Calculated properties

According to r2SCAN, Al4LiNa3O8 in C2, no. 5 (on the lattice of LiCu3Al4O8) has an effective mass of electrons of 0.46 m_0.

According to SCAN, AlGaO3 in I4/mcm, no. 140 has an effective mass of electrons of 0.21 m_0.

According to rev-vdW-DF2, SnPbO3 in P4mm, no. 99 has an effective mass of electrons of 0.26 m_0.

At the r²SCAN+D4 level, GaInS2 in R3m, no. 160 (-2% biaxial strain in the (0001) plane) shows an effective mass of electrons of 0.40 m_0.

At the WC level, TaAlO4 in Cmmm, no. 65 shows an effective mass of electrons of 0.83 m_0.

According to PBE, Sc3InN4 in P-6m2, no. 187 (+2.25% shear strain between [11-20] and [0001]) has an effective mass of electrons of 0.24 m_0.

At the PBEsol level, W2ZnMgO8 in P2, no. 3 (+2.4% uniaxial strain along [001], other dimensions held) shows an effective mass of electrons of 2.14 m_0.

According to PBEsol, ScInN2 in P3m1, no. 156 has an effective mass of electrons of 0.20 m_0.

At the r2SCAN level, Bi3Ca6Br2Cl in P31m, no. 157 shows an effective mass of electrons of 0.26 m_0.

According to r²SCAN+D3(BJ), SrBaTi2O6 in P4/mmm has an effective mass of electrons of 0.62 m_0.

In experiments on GaP0.25As0.75 (alloy, F-43m), the electron mass is 0.15 m_e (5.7e+18 carriers per cm³, 300 K, n-type, reflectivity and Faraday rotation). At the PW91 level, Ga4PAs3 in P3m1, no. 156 (at 1.5 GPa) shows an effective mass of electrons of 0.04 m_0.

According to r2SCAN, alpha-GeTe in R3m (+1.6% biaxial strain in the (11-20) plane) has an effective mass of electrons of 0.23 m_0.

According to PBE, LuScAl2O6 in R32 has an effective mass of electrons of 1.82 m_0.

According to PW91, a sheet of GePH6F has an effective mass of electrons of 0.52 m_0.

At the PBEsol level, Zn3CdS3Se in P3m1, no. 156 shows an effective mass of electrons of 0.14 m_0.

According to mBJ, TaNa3O8 in I-42m, no. 121 has an effective mass of electrons of 5.09 m_0.

According to PBEsol, Zn2CdCaO4 in Amm2, no. 38 has an effective mass of electrons of 0.20 m_0.

At the r2SCAN level, a nanosheet of PtSnS4 (+3% uniaxial strain along a shortest lattice vector) shows an effective mass of electrons of 0.54 m_0.

At the LDA level, ScGe2SbS5 in P3m1, no. 156 shows an effective mass of electrons of 0.78 m_0.

According to PBEsol, tetragonal perovskite TiPbO3 (+0.8% uniaxial strain along [110]) (remark: doubtful) has an effective mass of electrons of 0.80 m_0.

At the r2SCAN level, TaAu3S2Te2 in Cmm2, no. 35 shows an effective mass of electrons of 0.26 m_0.

According to PBEsol, AlIn5As6 in P-4m2, no. 115 (at 6 GPa) has an effective mass of electrons of 0.03 m_0.

At the PBE level, Ge2HfSiO6 in P4/mmm, no. 123 shows an effective mass of electrons of 0.23 m_0.

At the PBEsol level, GaBN2 in P3m1, no. 156 shows an effective mass of electrons of 0.38 m_0.